formula & symmetry & case & measured & functional & remark & result \\
\hline
ScIr2Ga & Fm-3m & +1% biaxial strain in the (110) plane & - & SCAN+rVV10 & - & electronic DOS in a window of about ±0.2 eV centered on the Fermi energy 0.086 states/eV per atom; total energy per atom referenced to zero strain 3.475 meV atom⁻¹; average in-plane normal stress (+ tensile, − compressive) 3.920 GPa \\
Mg2Ga3AlO8 & R3m & -1.5% biaxial strain in the (0001) plane & - & PET-OMAD-S (machine-learned potential) & - & Tr(κ_L)/3 at 300 K 18.18 W/(m K); κ_ph(300 K) perpendicular to the c axis 17.15 W/(m K); c-axis lattice thermal conductivity at 300 K 20.25 W/(m K); lattice thermal conductivity (κ_xx + κ_yy + κ_zz)/3 at 300 K with one isotope per element 18.43 W/(m K) \\
BaSe2S & P-421m & -3% axial strain in the [100] direction & - & PBEsol+D3 & - & total energy per atom referenced to zero strain 2.648 meV atom⁻¹; axial stress under uniaxial loading (tensile positive) -1.039 GPa \\
rhombohedral double perovskite Ba2BiSbO6 & - & +1% (0001) biaxial strain & - & DD-RSH-CAM & - & calculated min. direct gap 4.863 eV \\
paramontroseite VO2 & - & -2% (001) biaxial strain & unstrained VO2 (low-temperature phase, P21/c): highest zone-centre phonon 710 cm⁻¹ (infrared-active, E perpendicular to a_m, infrared spectroscopy) & MACE-MPA-0 (machine-learned potential) & without LO-TO splitting & maximum zone-center phonon frequency (no LO-TO splitting) 685 cm-1 \\
Ta4Rh3Au5 & Cm & - & - & DFT-r2SCAN & - & average distance between Rh and its 12 nearest neighbours 2.856 angstrom; average distance between Au and its 12 nearest neighbours 2.865 angstrom \\
ordered Ba0.5Sr0.5S0.5Te0.5 & R3m & - & - & DFT-r2SCAN & - & static dielectric constant ε_0 11.9 \\
Pd4Mg3Al & I4/mmm & - & - & r²SCAN+SOC & - & average volume per atom 15.3 Å³ per atom \\